Computed values

HSE12s run on Nb2Mo5 (space group I4/mmm, #139) finished: theoretical Eg = 0.00 eV
DD-r²SCANH run on Ba2CPNIBr (space group Pm, #6) finished: theoretical Eg = 4.57 eV
GW (G0W0@HSE06) run on ZrSeTe (space group I212121, #24), [010] axis strained by +1%, remaining dimensions unchanged finished: theoretical Eg = 2.30 eV
HSE06 run on CaMgGe2P4 (space group I-4, #82), lattice fixed to that of CaMgSi2P4 finished: theoretical Eg = 1.53 eV